Computed values

At the r2SCAN+rVV10 level, a top Cu atom (originally bonded to 4 Cl) carrying 1 HCOO (the surface has 1 Cl fewer) on CuCl2 (001) surface (1.67 nm² slab cell) (remark: a lower magnetic state may exist) shows a Bader partial charge on the copper atom of 1.06 e, an overall QTAIM (Bader) charge of the ligands of -0.59 e, an outward shift of the Cu atom of -0.06 Å, a shortest bond length between the Cu atom and the surface of 2.27 Å and a remaining back-bond count of the Cu atom to the surface of 3.